Computed values

ordered LaMg₀.₂₅Zn₀.₇₅ (space group Pmmm, orthorhombic) / r2SCAN / La 5d orbital occupancy per atom: 2.7 / occupied La 5d band center relative to the Fermi level: -1.42 eV / La 4f orbital occupancy per atom: 0.1 / occupied La 4f band center relative to the Fermi level: -0.85 eV / Zn 3d orbital occupancy per atom: 9.9 / occupied Zn 3d band center relative to the Fermi level: -7.14 eV
Sc4CO3 (space group Pm-3m) / r2SCAN / CIE 1976 lightness: 59 / redness (a*): 36 / b* coordinate in CIELAB colour space: 11 / CIELAB chroma C*: 38